When Ti replacing Hf in ferroelectric orthorhombic HfO2 (charge -2, spin 1, about C1 symmetry, nucleus: Hf with 7 O at 2.06 to 2.28 Å, 3.51 Å from the atom with the most spin) is calculated with PBEsol on HSE06 geometries (remark: hardly checked against measurements for such a metal; the electron may be partly the host's own; the isotropic part lacks core polarization), the isotropic ¹⁷⁷Hf hyperfine coupling a is 3.10 MHz and the axial ¹⁷⁷Hf hyperfine coupling b (A∥ = a + 2b) is 0.14 MHz. When one impact of a neutral 50 eV Xe atom on bare Si(100), with buckled dimers (p(2×2)) (incident along the normal, on a line that passes 1.79 Å from Si at the top and 0.84 Å from Si 1.4 Å below the top, slab at 0 K) is calculated with RPBE on r2SCAN geometries (remark: not checked against measurements; a longer run might end differently; not converged with the k-mesh; one trajectory, not a mean), the lasting energy change (of the relaxed slab holding the Xe and whatever left it, at rest, over the untouched slab and the free projectile) is 9.12 eV. When a C atom (in C8H17FeN2; bonded to 3 H and C; C-C 1.53 Å; one of 4 alike) of the adsorbed product of the step O-H* + Fe(iPr-amd)2 → O-Fe(iPr-amd)* + HiPr-amd (iPr-amd = N,N'-diisopropylacetamidinato) on α-cristobalite SiO2(101) surface with 4.9 single silanol groups per nm² (areal coverage of 0.61 per square nanometer) is calculated with PBEsol ΔSCF on r2SCAN+rVV10 geometries (remark: its lab check passed, but had no case like this; the product may have lower forms; less sure, as electrons probably drifted into a level that the hole pulls down), the core-level C 1s binding energy (from the vacuum level of the adsorbate-free surface, calibrated to one measured line) is 289.98 eV. When W(s) formation from W(CH3)6(g) and 6 O2(g) with 6 CO2(g) and 9 H2(g) as by-products is calculated with ωB97M(2) with measured sublimation enthalpies (remark: the same calculation in ωB97M-V missed its lab check), the reaction enthalpy at 298 K is -26.26 eV. When the elementary step HfNCl3* + H* → HfNCl2* + HCl* on Hf/N-terminated HfN(100) is calculated with rev-vdW-DF2 (remark: this method missed its lab check; freeing the products takes more than this barrier; a much lower path may exist; the path's real top is probably higher; only an estimate, as no saddle converged; a reactant or product has no intact minimum), the activation barrier from the separately adsorbed reactants is 2.68 eV. When a single zinc adatom at an A-type step, with its square microfacet, on Ru(0001) is calculated with GGA-PBEsol, the distance to the nearest Ru atom (at the step's foot) is 2.57 Å, the Bader charge (at the step's foot) is 0.21 e and the magnitude of its Hirshfeld spin moment (at the step's foot) is 0.00 μB. We ran HSE06 on r2SCAN geometries on an O atom (bonded to 3 Ga; 3.23 Å from the defect) at an O vacancy holding one H (charge -1; as H on metal; the missing O was bonded to 3 Ga; nearest metals Ga at 1.4 Å, Ga at 1.5 Å, Ga at 2.6 Å, Ga at 2.8 Å and Ga at 3.4 Å) in non-crystalline Ga2O3 (remark: such values missed their lab check; a learned potential made the glass; the structure isn't a minimum in HSE06; metals trap two of the electrons) and found that its quadrupole coupling C_Q of ¹⁷O is 5.44 MHz. We ran r2SCAN meta-GGA on the Zn-Li pair (Zn(Ga)–Li(Ga)) in hexagonal GaN (most favourable atomic arrangement for each defect charge) (remark: the pair may not be bound; not checked against measurements) and found that its relaxation volume (charge -3, Fermi level at the valence band top) is 4.1 Å³, its relaxation volume (charge -3, Fermi level at the conduction band bottom) is -13.0 Å³, its slope of the formation energy with tensile biaxial strain in the (001) plane (charge -3, Fermi level at the valence band top) is -8 meV/%, its slope of the formation energy with tensile strain under uniaxial stress along [100] (charge -3, Fermi level at the valence band top, minimum over orientations) is -4 meV/% and its slope of the formation energy with tensile strain under uniaxial stress along [100] (charge -3, Fermi level at the valence band top, maximum over orientations) is -1 meV/%. When Rh replacing Ti in rutile TiO2 [P42/mnm, #136] (charge 0, spin 1/2, about C2h symmetry, nucleus: Ti with 6 O at 1.92 to 1.99 Å, 3.58 Å from the atom with the most spin, mean of 4 alike) is calculated with HSE06 hybrid DFT (remark: not checked against measurements), the quadrupole coupling eQVzz/h of ⁴⁷Ti is -17.9 MHz and the field-gradient asymmetry η is 0.32. We ran r2SCAN+rVV10//rev-vdW-DF2 on the reaction Ir(CH2CHCHCH2)(Cp)* → Ir(CH2CHCHCH2)* + (Cp)* on Ir(211) precovered with 7.7 NH per nm² (1.82 nm² cell) (remark: the same calculation in rev-vdW-DF2 missed its lab check on clean surfaces' barriers) and found that its activation barrier from the adsorbed reactant is 1.00 eV. When a hydroxyl's O at an O vacancy holding two H (charge +2) in amorphous In-Ga-Zn oxide (In:Ga:Zn = 1:3:6) is calculated with HSE06 ΔSCF on r2SCAN geometries (remark: a learned potential made the glass; without the cell's charged background, about 0.2 eV higher per unit of positive charge; some sites aren't minima in HSE06; some sites include a lasting rearrangement of the glass), the core-level O 1s binding-energy shift (relative to its element's mean in the defect-free film, mean over 8 sites) is 1.58 eV, the core-level O 1s binding-energy shift (relative to its element's mean in the defect-free film, lowest of 8 sites) is 1.00 eV and the core-level O 1s binding-energy shift (relative to its element's mean in the defect-free film, highest of 8 sites) is 2.12 eV. We ran rev-vdW-DF2 on the reaction HCOOH* → HCOO* + H* on Mo(321) precovered with 3.0 (CH3)3CN per nm² (1.67 nm² cell) (remark: not checked against measurements; the layer rearranges into a lower form than its reference; the layer rearranges into a higher form than its reference, and a lower one may exist; the layer has a lower arrangement that the search missed; the search may have missed a lower arrangement of the layer) and found that its reaction energy (each species adsorbed separately) is -1.70 eV. We ran HISS + transition-state theory with a kT/h prefactor on regular La-O bond near the a-La2O3/a-HfO2 interface (0.9 Å into the amorphous HfO2 from interface 1, total charge 0, reaction: La-O + H2 → La-H + H-O) (remark: one path at one site in one model; the H2 is bound to the site; not checked against measurements) and found that its log10 of the zero-point-corrected forward rate per second (at 125 °C) is 7.2, its log10 of the zero-point-corrected forward rate per second (at 400 °C) is 9.8, its log10 of the zero-point-corrected reverse rate per second (at 125 °C) is 8.6 and its log10 of the zero-point-corrected reverse rate per second (at 400 °C) is 10.6. We ran ωB97M-V//ωB97X-D3(BJ) on the reactant complex (RC) of the silylation MoCl4(g) + Si2Cl6(g) → Mo(SiCl3)Cl3(g) + SiCl4(g) (multiplicity = 3) (remark: not checked against measurements) and found that its enthalpy at 298 K relative to the separated reactants is -10.9 kJ/mol. When Rh replacing Zr in monoclinic ZrO2 [P21/c, #14] (charge +1, spin 1, about C1 symmetry, nucleus: Zr with 7 O at 2.03 to 2.32 Å, 3.45 Å from the atom with the most spin) is calculated with r2SCAN on HSE06 geometries, the net spin on the atom (in its Voronoi cell) is 0.001 electrons. When a C atom (in C8H24N4Ta; bonded to 3 H and N; one of 8 alike) of reacted Ta(NMe2)5 (split into C8H24N4Ta (on Al and O) and C2H6N (on Al)) on clean α-Al2O3(0001) (areal coverage of 0.73 per square nanometer) is calculated with r2SCAN ΔSCF on r2SCAN+rVV10 geometries (remark: not checked against measurements; other products may be lower), the core-level C 1s binding-energy shift (relative to C bonded to 3 H and N in gaseous Ta(NMe2)5) is 0.24 eV. We ran rev-vdW-DF2//r2SCAN+rVV10 on the reaction Si2Cl6 → SiCl3* + SiCl3* (dissociative adsorption; SiCl3 = trichlorosilyl) on pristine MgO(100) surface (1.41 nm² supercell) (remark: not checked against measurements; that state lies past the path's highest saddle) and found that its adsorption energy before reaction (negative if bound) is -1.49 eV. We ran r2SCAN on r2SCAN+rVV10 geometries on a surface Ga atom (bonded to 3 O, and to O of the adsorbate; 1.5 Å below the adsorbate-free surface's top heavy atom) beside the adsorbed product of the step O-Ta(NtBu)(NEt2)2* + H2O → O-Ta(NtBu)(NEt2)(OH)* + HNEt2 (earlier: Ta(NtBu)(NEt2)3 binds at O-H and loses NEt2 as HNEt2) on amorphous InGaZnO4 bearing 6.9 OH groups per square nanometer (areal coverage of 0.86 per square nanometer) (remark: one small patch, and a learned potential made the glass; the surface is metastable, as it has a lower form; the product may have lower forms) and found that its Bader charge of Ga (ground state) is 1.90 e and its Bader charge of Ga (with the core hole, counting its charge) is 2.29 e. We ran DD-RSH-CAM on Pt on Si's site in ZrSiO4 [I41/amd] and found that its distance from the Pt atom to its nearest neighbour, O (charge +2) is 1.81 Å, its displacement of the Pt atom from the lattice site (charge +2) is 0.43 Å, its distance from the Pt atom to its nearest neighbour, O (charge +1) is 1.82 Å, its displacement of the Pt atom from the lattice site (charge +1) is 0.02 Å, its distance from the Pt atom to its nearest neighbour, O (charge 0) is 1.85 Å and its displacement of the Pt atom from the lattice site (charge 0) is 0.07 Å. When Pd replacing Hf in HfZrO4 [Cmmm, #65] is calculated with r2SCAN with HSE06 band edges (remark: a charge may not be stable; such peaks were too low in GaN), the emission peak if radiative (electron capture at charge -1) is 1.47 eV.